DFT results

crystal & space group & case & method & remark & result \\
\hline
CaBa$_{2}$B$_{2}$S$_{6}$ & C2/m & (100)-oriented surface, 14.9 Å slab & HSE06 & - & theoretical minimum vertical band gap 3.051 eV \\
GaAlLiSc$_{2}$ & Pmc2$_{1}$ & - & GAM & doubtful: it relaxed to a cell whose proportions differ from the given one's by over 8% & density of states within about 0.4 eV of the Fermi energy 0.752 states/eV per atom; mixing enthalpy with respect to P4/mbm Sc$_{2}$LiGa$_{2}$ and P4/mbm Sc$_{2}$LiAl$_{2}$ 2.517 meV per atom \\
barium vanadium sulfide & - & (110) surface slab, ca. 11 Å thick, outermost sulfur exchanged for tellurium & HSE06 & doubtful & ionisation energy 4.70 eV \\
cubic NbBaO$_{3}$ & - & substitutional Y on the Ba site, on 1 of 8 sublattice sites & optB88-vdW & doubtful & density of states within about 0.4 eV of the Fermi energy 0.301 states/eV per atom \\